DFT results

CoNb₈ (I4/mmm)
functional: PET-OMat-S (machine-learned potential)
second-order elastic constant C44: 22.68 GPa
ν (Hill average): 0.412
v_L (polycrystal): 5.118 km s⁻¹
speed of sound (shear waves, polycrystal): 1.976 km s⁻¹
Θ_D (elastic): 257.1 K

CGe₆Si₅ (Pm), As-on-Ge substitution (site 2 of 6), 1 out of 12
functional: MACE-MPA-0 (machine-learned potential)
substitutional energy: -0.14 eV

IrO₄Ru (Cmmm)
functional: LDA
remark: doubtful: it includes the strain energy of another functional's geometry
formation energy: -1.35 eV atom⁻¹

K3MnH5 (I4/mcm), neutral K vacancy (10-fold site), 36-atom cell, from the pure elements
functional: LDA
remark: not the ground state; doubtful: it includes the strain energy of another functional's geometry
E_form: 2.03 eV

As₄B₂GaIn (P1), neutral Ga on the In site, 32-atom simulation cell, with respect to the elemental phases
functional: LDA
remark: doubtful: it includes the strain energy of another functional's geometry
E_form: -0.47 eV

(100)-oriented Ba₂FO₃Y surface (P4/nmm), 4.3 Å slab
functional: r2SCAN+D3(BJ)
ionization potential: 3.98 eV

(001)-oriented O₆TaTi₂ surface (P4₂/mnm), 8.9 Å slab
functional: PBEsol+SOC
magnetic moment: 0.11 Bohr magnetons per atom

AgIn₂MnS₃Se (Cm)
functional: r2SCAN
remark: doubtful: it includes the strain energy of another functional's geometry
formation energy: -0.61 eV atom⁻¹

(001)-oriented rock-salt AsIn surface, 11.3 Å slab
functional: r2SCAN+SOC
remark: doubtful: it includes the strain energy of another functional's geometry
specific surface energy: 0.36 J/m²
expt.: AsIn (F-43m): surface energy 0.43 J/m² (single crystal, (110) face, indentation)

Cs₂F₇Pa (C2/c), neutral interstitial H atom, 40-atom simulation cell, with respect to the elemental phases
functional: SevenNet-0 (machine-learned potential)
E_form: 2.60 eV

Sr2Te3Se3 (Cm)
functional: r2SCAN
median optical transition energy: 3.118 eV
mixing energy relative to SrTe₃ and SrSe₃ in the P4̄21m structure: -41.48 meV atom⁻¹

Ti2Nb2MoNi (P4mm)
functional: HSEsol
atomic volume: 15.3 Å³ per atom

MgSb2F8, sheet
functional: r2SCAN
unit-cell parameter a: 6.829 Å
b lattice parameter: 9.037 Å
thickness t measured between outermost atomic centres: 2.968 Å

CGe₃Te₄Y₈ (R3̄m), Sb-on-Ge substitution, 1 out of 6
functional: HSE06
remark: doubtful: it includes the strain energy of another functional's geometry
substitutional energy: -0.70 eV

Ir₃Ni₅Si₈ (Cm), neutral missing Si atom (site 5 of 6), 32-site supercell
functional: r2SCAN+rVV10
density of states within about 0.4 eV of the Fermi energy: 0.272 states/eV per atom

Ba₄CaSr₃Te₈ (R3̄m)
functional: vdW-DF
remark: doubtful: it includes the strain energy of another functional's geometry
mixing energy relative to BaSrTe₂ and BaCaTe₂ in the R3̄m structure: 3.448 meV atom⁻¹

WNbSi2P2 (P4mm)
functional: HSE06
calculated band gap: 0.00 eV

Fe4Co2PtNi (P4/mmm), neutral Ni vacancy, 32-atom cell
functional: PBEsol
average displacement of first-nearest-neighbor atoms away from the defect site: -0.019 Å
largest atomic shift in the host crystal: 0.041 Å

(112̄0)-oriented BiGeNaTe₃ surface (P3m1), 6.5 Å slab
functional: HSE06
average nearest-neighbor distance ⟨d_NN⟩: 2.822 Å
film thickness (nucleus to nucleus): 4.511 Å
closest atom–atom distance: 2.534 Å

H₂O₅SeV (P1̄)
functional: HSE06+D3(BJ)
remark: doubtful
calculated max. energy gap near E_F: 3.319 eV

WMo2Ge4Si2 (Fmm2), C substituting for Ge (next to 4 Ge, 2 Mo, 1 Si and 3 W), 25% C
functional: r2SCAN
density of states within about 0.4 eV of the Fermi energy: 0.357 states/eV per atom

stannite-type CoCu₂S₄Sn, Mn-on-Cu substitution, 1 out of 8
functional: r2SCAN
remark: doubtful: the moment doesn't fit the electron count, so bands are partly filled on this k-mesh
calculated max. energy gap near E_F: 0.277 eV
calculated ε(lowest unoccupied) − ε(highest occupied): 0.000 eV

InNbTi₂ (Fm3̄m), Zr-on-Ti substitution, 1 out of 16
functional: PBEsol
substitutional energy: 0.25 eV

Au₃Cu (Pmmn), Ni-on-Au substitution (site 2 of 2), 1 out of 24
functional: SevenNet-l3i5 (machine-learned potential)
substitutional energy: 0.29 eV